Simulation summary

Within DFT (r2SCAN), IrO2Cl in Cmcm, No. 63 is found to have a photon-energy span of the optically clear window above the lowest-lying plasmon mode of 1.42 eV, a width of the photon-energy range with indefinite permittivity of 1.38 eV, a C* value in CIELAB colour space of 9, a lightness in CIE L*a*b* colour space of 66, an a* (+ red, − green) of 4 and a CIELAB yellow-blue coordinate b* of 8. Sc2KF7 in Cmmm, No. 65 was studied in HSE06, of the electrons alone, at long wavelengths, where its birefringence Δn equals 0.027 and its optical refractive index equals 1.474. Within DFT (r2SCAN), PdY2Ge3 in P6/mmm, No. 191 is found to have a volume per atom of 21 Å3/atom. aurous chloride in P4_2/ncm, No. 138 was studied in r2SCAN+rVV10, where its ρ_calc equals 7.96 g/cm3, its energy relative to competing phases equals 18 meV per atom and its cohesive energy (E_coh) equals 2.86 eV atom⁻¹. Experiment gives AuCl (I41/amd) a density of 7.6 g/cm³ and a cohesive energy of 526 kJ/mol (heats of formation). In2MgLi in P4/mmm, No. 123 was studied in DFT (r2SCAN), where its volume per atom equals 21 Å3/atom. Within hybrid DFT (HSE06), BeLi2SbH in R3m, No. 160 is found to have a volume per atom of 15 Å3/atom. Sc4B3C in Cmcm, No. 63 was studied in DFT (r2SCAN), where its transport spin polarisation Pt (negative for minority spin) equals 5 %, its lowest plasma frequency ωp along any direction equals 0.27 eV, its plasma frequency maximized over polarization directions equals 3.61 eV, its ρλ product equals 26.1 10⁻¹⁶ Ω m², its minimum ρλ over the transport axes equals 15.3 10⁻¹⁶ Ω m² and its rms electron velocity at the Fermi level equals 3.82 10⁵ m/s. AlNa3P2 in Ibam, No. 72 was studied in a fit to the RPA's screening (on r2SCAN's bands), where its inverse screening length equals 1.09 Å⁻¹. BaNaP in P-62m, No. 189 was studied in hybrid DFT (HSE06), where its theoretical VBM–CBM gap equals 1.6 eV. Within DFT (r2SCAN), NbRb3Te4 in Cmc2_1, No. 36 is found to have an electronic dielectric constant of 4.87. NaSnSb in P63mc was studied in r2SCAN+rVV10, where its energy relative to competing phases equals 53 meV per atom. BaSrTl6 in P-6m2 was studied in DFT (r2SCAN), where its total solar absorptance of a smooth, flat surface equals 32 %, its localised surface plasmon Q factor (−ε1/ε2) for 633 nm light equals 0.74, its reflectance R at λ = 633 nm equals 72 %, its light transmittance τv of a layer of thickness 10 nm under daylight illumination equals 24 % and its difference in %R between polarizations (λ = 633 nm) equals 14 points. Zn7Mo in Fm-3m, No. 225 was studied in DFT (r2SCAN), where its volume per atom equals 14 Å3/atom. GaGeTe in R-3m was studied in r2SCAN+rVV10, where its me* equals 0.22 m₀. strontium fluoride iodide in Pnma, No. 62 (temperature: 300) was studied in Boltzmann equation in PET-MAD, on a structure that the potential relaxed and DFT didn't, where its MLIP-BTE fraction of phonon thermal conductivity arising from intermode tunneling at 300 K equals 8 %, its four-phonon scattering rate normalized to the total rate for heat-carrying phonons at 300 K (BTE with MLP force constants) equals 13 % and its Λ50 at 300 K (phonon BTE, MLIP) equals 7.9 nm. TlCdRaH in P4/nmm, No. 129 was studied in rev-vdW-DF2, where its volume per atom equals 27 Å3/atom.